Simulation summary

Crystal; System; Theory; Remark; Result
α-cristobalite SiO2(101) with 4.9 single silanols per nm²; "reaction O-SiCl3* + H → O-SiCl2* + HCl (ligand's removal by a hydrogen atom; following O-H* + SiCl4 → O-SiCl3* + HCl; the grafted Si is bonded to one O of the surface), 1.63 nm² cell"; r²SCAN+rVV10; -; "zero-point vibrational contribution to the activation energy out of the adsorbed precursor state 0.02 eV; zero-point vibrational energy (ZPVE) correction to the TS energy, relative to the separated reactants 0.05 eV; zero-point energy correction to the adsorption energy before reaction 0.03 eV; zero-point energy correction to the reaction energy from the separated reactants to the separated products 0.12 eV"
(110) face of silicon capped with hydrogen atoms; "reaction PH3(g) + H* → PH2* + H2(g) (exchange with a surface group; the two bonds swap partners) at a surface Si atom, 1.25 nm² slab cell"; r²SCAN+rVV10; -; "zero-point vibrational contribution to the activation energy out of the adsorbed precursor state -0.08 eV; zero-point vibrational energy (ZPVE) correction to the TS energy, relative to the separated reactants -0.05 eV; zero-point energy correction to the adsorption energy before reaction 0.03 eV; zero-point energy correction to the reaction energy from the separated reactants to the separated products -0.10 eV"
H-covered Si0.5Ge0.5(001)-2×1, strained to the lattice of Si (−2.0%); reaction H* + H* → H2(g) (recombinative desorption) at the two atoms of one dimer (Si-H and Ge-H), 2.36 nm² cell; r²SCAN+rVV10; "one random arrangement of the alloy; other bonds change too; the surface rearranged as it relaxed"; "E_ZPE(TS) − E_ZPE(initial state) -0.09 eV; difference in zero-point energy between the separated products and the reactant state (products minus reactant) -0.15 eV"
β-phase Si3N4(0001) with surface group densities of 6.0 nm⁻² (NH2) and 6.0 nm⁻² (NH); "reaction N-Hf(NH2)(NMe2)2* + NH3 → N-Hf(NH2)2(NMe2)* + HNMe2 (co-reactant's ligand exchange; following N-H* + Hf(NMe2)4 → N-Hf(NMe2)3* + HNMe2 and then N-Hf(NMe2)3* + NH3 → N-Hf(NH2)(NMe2)2* + HNMe2; the grafted Hf is bonded to one NH and one NH2 of the surface), 1.50 nm² slab cell"; r²SCAN+rVV10; -; "zero-point vibrational contribution to the activation energy out of the adsorbed precursor state -0.16 eV; zero-point vibrational energy (ZPVE) correction to the TS energy, relative to the separated reactants -0.04 eV; zero-point energy correction to the adsorption energy before reaction 0.12 eV; zero-point energy correction to the reaction energy from the separated reactants to the separated products 0.08 eV"